Calculated properties

vdW-DF-cx gives Ru5Ni3 intermetallic in P-6m2 a density of states within about 0.4 eV of the Fermi level of 1.234 states/eV per atom.

r2SCAN predicts that manganese incorporated on the iron sublattice (site 1 of 3) in Ti4Fe3Pd intermetallic in P4/mmm (1 in 12) (remark: doubtful) has a lattice constant a of 4.314 Å, a lattice constant c of 6.100 Å, a mean distance from the doped site to its 8 nearest neighbours of 2.650 Å and a change in volume per atom of 1.194 %.

r2SCAN predicts that germanium incorporated on the carbon sublattice in TaMoC2 (tantalum molybdenum carbide) in P-3m1 (1 in 18) has a density of states within about 0.4 eV of the Fermi level of 0.502 states/eV per atom.

PBEsol predicts that the (110) tetragonal rutile VO2 surface (12.8 Å film) has a surface energy of 0.39 J/m².

r2SCAN+D3(BJ)-ATM predicts that the (11-20) surface of SrTa2O6 (strontium tantalum oxide) in P-31m (10.6 Å film) has a surface energy of 1.14 J/m².

MEAM (force field) gives the (10-10) surface of Mn5Co intermetallic in P-62m (11.1 Å film) a surface energy of 1.64 J/m².

HISS predicts that the (10-10) surface of Zr3RhNi2Ga3 intermetallic in P-62m (17.9 Å film) (remark: doubtful: it includes the strain energy of another functional's geometry) has a surface energy of 2.41 J/m².

HSEsol gives the (001) surface of NbAu4 intermetallic in I4/mmm (10.2 Å film) (remark: doubtful: it includes the strain energy of another functional's geometry) a surface energy of 1.06 J/m².

r2SCAN predicts that WRuPdSi3 (tungsten ruthenium palladium silicide) in Pmm2 has a density of states within about 0.4 eV of the Fermi level of 0.188 states/eV per atom.

r2SCAN gives hafnium incorporated on the titanium sublattice in ZrTi2N (zirconium titanium nitride) in Cmmm (1 in 18) a density of states within about 0.4 eV of the Fermi level of 0.549 states/eV per atom.

HSE06 gives the (100) surface of TaMo6 in I4/mmm (7.9 Å film) a theoretical band gap of 0.00 eV.

LDA gives neutral scandium on the yttrium site (site 3 of 4) in Y4ScSe7 (yttrium scandium selenide) in Cm (36-atom cell, from the pure elements) (remark: doubtful: it includes the strain energy of another functional's geometry) a formation energy of 1.00 eV.